Simulation summary

Crystal	Symmetry	System	Theory	Formation enthalpy [eV/atom]
BaCaZnSe3	P1, no. 1	P1-type order, 67% pairs of dissimilar atoms	MACE-MPA-0 (machine-learned potential)	-1.5